Simulation summary

Calculations on graphite (carbon) [P6_3/mmc, hexagonal] (at p = 2 GPa) with rev-vdW-DF2 yield a theoretical band gap of 0.00 eV. In the lab, C (graphite, P63/mmc) at ambient pressure shows a band gap of 0.0 eV (0 K).
With PBE0, we obtain for Ni4Lu3YSb4 [P-43m, cubic] a theoretical band gap of 1.14 eV.
Calculations on zinc-blende ZnSe [F-43m] with PBE0@PBE yield a theoretical band gap of 3.10 eV. Experiment gives it a band gap of 2.7 eV (bulk).
With WC, we obtain for rock salt barium telluride (under uniaxial strain of +1.5% in the [110] direction) a theoretical band gap of 1.44 eV.
Calculations on wurtzite copper(I) iodide [P6_3mc, hexagonal] with r²SCAN0 yield a theoretical band gap of 3.80 eV. In the lab, CuI (F-43m) shows a band gap of 3.0 eV (approximate).
With PBE, we obtain for TaZrB2 [P4/mmm, tetragonal] (cell parameters taken from ZrTaC2) a theoretical band gap of 0.00 eV.
With r2SCAN, we obtain for zinc blende boron phosphide (under uniaxial strain of +0.8% in the [001] direction) a theoretical band gap of 1.37 eV. Experimentally, unstrained BP (F-43m) has a band gap of 2.0 eV (298 K).
Calculations on silicon carbide [P-6m2, hexagonal] with PBE yield a theoretical band gap of 0.00 eV. In the lab, SiC (phase not stated) shows a band gap of 3.0 eV (300 K, hexagonal polytype, c = 15.117 A).